First-principles data

Formula & Symmetry & Theory & Result \\
\hline
Cd3O2F2 & P21/c & r²SCAN+SOC & valence spin splitting 0.00 meV; valence spin splitting coefficient α 0.00 eV Å; conduction spin splitting 0.00 meV; conduction spin splitting coefficient α 0.00 eV Å \\
C16H18N2O3 & P21, #4 & r²SCAN+SOC & valence spin splitting 0.00 meV; conduction spin splitting 0.00 meV \\
CuC6N2H4SCl & Ima2, #46 & r²SCAN+SOC & valence spin splitting 24 meV; valence spin splitting coefficient α 0.26 eV Å; conduction spin splitting 5 meV \\
C8H16B2CaN4 & Ccce, #68 & r²SCAN+SOC & valence spin splitting 0.00 meV; valence spin splitting coefficient α 0.00 eV Å; conduction spin splitting 0.00 meV; conduction spin splitting coefficient α 0.00 eV Å \\
C8H16Au2N8Pt & P-1, #2 & r²SCAN+SOC & valence spin splitting 0.00 meV; valence spin splitting coefficient α 0.00 eV Å; conduction spin splitting 0.00 meV; conduction spin splitting coefficient α 0.00 eV Å \\
Rb3MgH5 & I4/mcm, #140 & r²SCAN+SOC & valence spin splitting 0.00 meV; valence spin splitting coefficient α 0.00 eV Å; conduction spin splitting 0.00 meV; conduction spin splitting coefficient α 0.00 eV Å \\
BeInCl3 & C2/m, #12 & r²SCAN+SOC & valence spin splitting 0.00 meV; valence spin splitting coefficient α 0.00 eV Å; conduction spin splitting 0.00 meV; conduction spin splitting coefficient α 0.00 eV Å \\
BaGe(SO4)2 & R-3m & r²SCAN+SOC & valence spin splitting 0.00 meV; valence spin splitting coefficient α 0.00 eV Å; conduction spin splitting 0.00 meV; conduction spin splitting coefficient α 0.00 eV Å \\
YAl3N4 & Cm, #8 & r²SCAN+SOC & valence spin splitting 13 meV; conduction spin splitting 0.00 meV \\
AlTe & P-3m1, #164 & r²SCAN+SOC & valence spin splitting 0.00 meV; valence spin splitting coefficient α 0.00 eV Å; conduction spin splitting 0.00 meV; conduction spin splitting coefficient α 0.00 eV Å \\
Li2CuAsO4 & Pmn21 & r²SCAN+SOC & valence spin splitting 0.00 meV; conduction spin splitting 0.00 meV \\
C13H9NO6 & P-1, #2 & r²SCAN+SOC & valence spin splitting 0.00 meV; valence spin splitting coefficient α 0.00 eV Å; conduction spin splitting 0.00 meV; conduction spin splitting coefficient α 0.00 eV Å \\
ZnS2O6F2 & P-3, #147 & r²SCAN+SOC & valence spin splitting 0.00 meV; valence spin splitting coefficient α 0.00 eV Å; conduction spin splitting 0.00 meV; conduction spin splitting coefficient α 0.00 eV Å \\
beta-BiF3 & - & r²SCAN+SOC & valence spin splitting 0.00 meV; valence spin splitting coefficient α 0.00 eV Å; conduction spin splitting 0.00 meV; conduction spin splitting coefficient α 0.00 eV Å \\
(NO2)PF6 & Cmmm & r²SCAN+SOC & valence spin splitting 0.00 meV; valence spin splitting coefficient α 0.00 eV Å; conduction spin splitting 0.00 meV; conduction spin splitting coefficient α 0.00 eV Å \\
KNaGa2H8 & R-3m & r²SCAN+SOC & valence spin splitting 0.00 meV; valence spin splitting coefficient α 0.00 eV Å; conduction spin splitting 0.00 meV; conduction spin splitting coefficient α 0.00 eV Å \\